Computed values

Formula	Space group	Case	Theory	Remark	E$_{vac}$ − E$_{VBM}$ [eV]
SnGeSeTe	Pm	sheet, 1 layer	rev-vdW-DF2	doubtful	4.88